crystal; symmetry; system; theory; V/N [Å3/atom]
Hf2ZrTaO8; Pmm2; +1% equibiaxial strain in (001); MACE-MPA-0 (machine-learned potential); 11.4